First-principles data

diamond (Fd-3m) with 3.12% of the C atoms replaced by Al (5.5×10²¹ cm⁻³), neutral dopants on a regular lattice, r2SCAN cell of the dopant-free crystal, SOC off / TASK on r2SCAN geometries (remark: not checked against measurements) / ΔE_V on doping (host-core aligned): 0.832 eV / valence-band-edge spectral weight after doping: 70 % / Al contribution to the valence band maximum: 8.9 % / ΔE_C on doping (host-core aligned): 0.232 eV / fraction of spectral weight preserved at the conduction band edge: 87 % / Al character of the CBM: 4.4 %
heavily silicon-doped AlAs (F-43m, 1.4×10²¹ dopant atoms/cm³ on 6.25% of the arsenic sites), neutral dopants on a regular lattice, r2SCAN cell of the dopant-free crystal, SOC off / LAK on r2SCAN geometries (remark: not checked against measurements) / ΔE_V on doping (host-core aligned): 0.254 eV / valence-band-edge spectral weight after doping: 85 % / Si contribution to the valence band maximum: 13 % / ΔE_C on doping (host-core aligned): 0.074 eV / fraction of spectral weight preserved at the conduction band edge: 99 % / Si character of the CBM: 2.0 %